DFT results

Q: What does PBE give for ordered Zr₀.₅Ti₀.₅Si in P2₁/m, no. 11 (2/2 superlattice) (remark: doubtful: it includes the strain energy of another functional's geometry)?
A: The ΔE_f is -0.83 eV/atom.

Q: What does PET-OMAD-S+D3(BJ) (machine-learned potential) give for In₂GaN₃ in P3m1, no. 156?
A: The ΔE_f is -0.21 eV/atom.